gadolinium nickel chloride Gd6NiCl10 in P-1 by r²SCAN+rVV10 => Vzz at the Ni nucleus 1.80 ×10²¹ V/m², EFG asymmetry parameter η at the Ni site 0.38, absolute value of eQV_zz/h at the nickel nucleus 7.06 MHz, highest nuclear quadrupole resonance frequency of nickel 3.62 MHz
La6Sb3Te2Se in C2/m by r²SCAN+rVV10 => Vzz at the Te nucleus -2.49 ×10²¹ V/m², EFG asymmetry parameter η at the Te site 0.37, Vzz at the Se nucleus 1.54 ×10²¹ V/m², EFG asymmetry parameter η at the Se site 0.85
C6H7NO3 in P21/m by r²SCAN+rVV10 => Vzz at the N nucleus 11.9 ×10²¹ V/m², EFG asymmetry parameter η at the N site 0.75, absolute value of eQV_zz/h at the nitrogen nucleus 5.88 MHz, highest nuclear quadrupole resonance frequency of nitrogen 5.51 MHz
Zr-Ga-Sn compound Zr5Ga2Sn in I4/mcm by r2SCAN => Vzz at the Ga nucleus 4.21 ×10²¹ V/m², EFG asymmetry parameter η at the Ga site 0.79, absolute value of eQV_zz/h at the gallium nucleus 17.4 MHz, highest nuclear quadrupole resonance frequency of gallium 9.58 MHz, Vzz at the Sn nucleus 3.12 ×10²¹ V/m², EFG asymmetry parameter η at the Sn site 0.00